rVV10 gives ordered HfS<sub>1.5</sub>Se<sub>0.5</sub> (Pm, monoclinic) a m<sub>e</sub>* of 0.56 m_e. r2SCAN+rVV10 predicts that Br<sub>6</sub>GePbSn (P312, trigonal) has a m<sub>e</sub>* of 0.39 m_e. r2SCAN+D3(BJ) gives BeCd2SeTe2 (I-4m2) a m<sub>e</sub>* of 0.14 m_e. r2SCAN meta-GGA predicts that Sr4PSbI2 (P2/m) (remark: doubtful) has a m<sub>e</sub>* of 0.41 m_e. GGA-PBEsol predicts that Al<sub>2</sub>AsGa<sub>4</sub>P<sub>5</sub> (P1, triclinic) (remark: doubtful) has a m<sub>e</sub>* of 0.32 m_e. r2SCAN+D3(BJ)-ATM gives IKO<sub>6</sub>Pt (P312, trigonal) (remark: doubtful) a m<sub>e</sub>* of 2.62 m_e. GGA-PBEsol gives BiSbIn2O6 (R3) a m<sub>e</sub>* of 1.27 m_e. HISS predicts that Mg2Cd3Se3Te2 (R3m) has a m<sub>e</sub>* of 0.15 m_e. r2SCAN meta-GGA gives N<sub>5</sub>Sc<sub>4</sub>Y (I4/m, tetragonal) (remark: doubtful) a m<sub>e</sub>* of 0.24 m_e. r2SCAN meta-GGA gives Cl<sub>6</sub>CsPbTl (P312, trigonal) a m<sub>e</sub>* of 1.87 m_e. r2SCAN+D3(BJ) predicts that H<sub>4</sub>I<sub>8</sub>La<sub>3</sub>Sc (Imm2, orthorhombic) (remark: doubtful) has a m<sub>e</sub>* of 1.14 m_e. r2SCAN meta-GGA predicts that Ag<sub>4</sub>Nb<sub>3</sub>O<sub>12</sub>Ta (Im-3m, cubic) has a m<sub>e</sub>* of 0.43 m_e. r2SCAN+rVV10 predicts that InLa<sub>3</sub>MnS<sub>7</sub> (P6<sub>3</sub>, hexagonal) (remark: not the ground state) has a m<sub>e</sub>* of 1.68 m_e. r2SCAN meta-GGA predicts that Ba<sub>2</sub>CaO<sub>12</sub>SrTi<sub>4</sub> (I4mm, tetragonal) (remark: doubtful) has a m<sub>e</sub>* of 0.65 m_e. r2SCAN meta-GGA predicts that Te2SeSO8 (Cm) has a m<sub>e</sub>* of 0.57 m_e. r2SCAN meta-GGA predicts that Sr2Pb4Te3Se3 (C2/m) has a m<sub>e</sub>* of 0.25 m_e. WC gives AlAs<sub>2</sub>S<sub>8</sub>Sc (P-4, tetragonal) a m<sub>e</sub>* of 0.75 m_e. GGA-PBEsol predicts that Sr2Sb2O2Se3 (C2/m) has a m<sub>e</sub>* of 0.29 m_e. r2SCAN meta-GGA gives O<sub>4</sub>STe (Ima2, orthorhombic) a m<sub>e</sub>* of 0.64 m_e. r2SCAN meta-GGA predicts that Na2CaMgBr6 (R3) has a m<sub>e</sub>* of 0.33 m_e. GGA-PBEsol predicts that Ge<sub>2</sub>PbSe<sub>2</sub>Te (Cm, monoclinic) has a m<sub>e</sub>* of 0.28 m_e. mTASK gives PS<sub>2</sub>SeZn (C2/m, monoclinic) a m<sub>e</sub>* of 0.41 m_e. SOGGA11 predicts that Cd<sub>2</sub>S<sub>3</sub>SeZn<sub>2</sub> (Cm, monoclinic) has a m<sub>e</sub>* of 0.19 m_e. SG4 predicts that Be<sub>7</sub>C<sub>4</sub>Mg (P-43m, cubic) has a m<sub>e</sub>* of 0.29 m_e.